| crystal | space group | case | functional | remark | result |
|---|---|---|---|---|---|
| GaInZnO4 | R3m | Ce_Ga, orientationally averaged, ordered configuration, 1×10²⁰ cm⁻³ defects in the +1 charge state, without scattering by free carriers | r2SCAN + T-matrix and Boltzmann transport | this method missed its lab check on dopants that give free carriers; the defect's scattering is probably a little low; the real, disordered material conducts heat much less well | LTC at 300 K with the defect modelled solely by changes in interatomic force constants 20.6 W/(m K) |
| 4H-SiC | P6_3mc | Y_Si, 4H polytype, quasi-cubic Si site, q = 0, spin moment 1 μB, defect density 1e20 cm⁻³, isotropic average | HSE06 (partly with r2SCAN force constants) + T-matrix and Boltzmann transport | the same calculation in r2SCAN missed its lab check; leaves out scattering by the defect's spin or reorientation; rough, as its electronic state depends on the k-points | 300 K lattice thermal conductivity with phonon MFPs boundary-limited to 20 nm 24.9 W/(m K); 300 K lattice thermal conductivity with phonon MFPs boundary-limited to 100 nm 51.1 W/(m K); 300 K lattice thermal conductivity with phonon MFPs boundary-limited to 1000 nm 78.4 W/(m K) |
| wurtzite GaN | P63mc | interstitial Fe, charge +1, 3 unpaired electrons, no free-carrier scattering, averaged over directions | r2SCAN + T-matrix and Boltzmann transport | this method missed its lab check on dopants that give free carriers; the defect's scattering is probably a little low; leaves out scattering by the defect's spin or reorientation | κ_lat(300 K) at a defect concentration of 1×10¹⁷ cm⁻³ 240 W/(m K); κ_lat(300 K) at a defect concentration of 1×10¹⁸ cm⁻³ 235 W/(m K); 300 K lattice thermal conductivity at a defect density of 1E19 cm-3 198 W/(m K); lattice thermal conductivity κL (300 K, 1e20 defects/cm³) 103 W/(m K); lattice thermal conductivity (LTC) with 1 × 10^21 defects/cm^3 at T = 300 K 36.4 W/(m K) |